{"formula": "Mo2Ga2C", "sg": "P63/mmc", "case": "(0001) surface", "xc": "the study of adsorption in HSE06+D4 (starting from r2SCAN's structures)", "HSE06+D4 adsorption energy of oxygen [eV]": -0.62, "HSE06+D4 adsorption energy of carbon [eV]": 1.60, "ΔE_C* − ΔE_O* at the HSE06-D4 level [eV]": 2.22}
{"formula": "Be₁₅In₂Ge₁₅N₃₂", "sg": "P1", "xc": "r2SCAN, harmonic", "r2SCAN-calculated lowest optical vibrational frequency at Γ (minus sign for imaginary modes) [cm⁻¹]": 122, "frequency of the top phonon branch at Γ at the r2SCAN level, ignoring LO-TO splitting [cm⁻¹]": 882, "lowest cell-doubling phonon frequency (r2SCAN, negative if imaginary) [cm⁻¹]": 84, "max. imag. phonon freq. (r2SCAN, listed as negative, 0 if none) [cm⁻¹]": 0, "r²SCAN maximum phonon frequency ω_max [cm⁻¹]": 914, "avg. phonon freq. (DFT, r2SCAN) [cm⁻¹]": 523}
{"formula": "BiCuS", "sg": "P1", "xc": "r²SCAN", "incompressibility [GPa]": 37}
{"formula": "Ga4Al2O9", "sg": "C2/m", "xc": "HSE", "enthalpy of formation [eV atom⁻¹]": -2.33}
{"formula": "ZnBe₄Se₅", "sg": "I4̄", "xc": "r²SCAN", "incompressibility [GPa]": 76}
{"formula": "K2ZnH2Te", "sg": "Pmmn", "xc": "r2SCAN+rVV10", "V/N [A^3/atom]": 24.9}
{"formula": "MnFeSi₂As₂", "sg": "C2/m", "xc": "r²SCAN", "shear modulus μ [GPa]": 59, "E-modulus [GPa]": 143}
{"formula": "Sr₁₂GdBi₁₀Cu₁₂ScS₃₆", "sg": "Pm", "case": "(101) slab", "xc": "r²SCAN", "remark": "may be polar", "surface formation energy [J/m^2]": 0.54}
{"formula": "LiCuAl₂S₄", "sg": "Pc", "xc": "r²SCAN", "shear modulus μ [GPa]": 30, "E-modulus [GPa]": 78}
{"formula": "SrPbTe₂", "sg": "R3̄m", "case": "(0001) slab", "xc": "r2SCAN+rVV10", "surface formation energy [J/m^2]": 0.49}
{"formula": "ZnGeN₂", "sg": "P4̄m2", "case": "(112) slab", "xc": "r²SCAN", "E_vac − E_VBM [eV]": 5.93}
{"formula": "YHfRe4", "sg": "P63mc", "case": "(11-20) surface", "xc": "r²SCAN", "surface formation energy [J/m^2]": 2.69}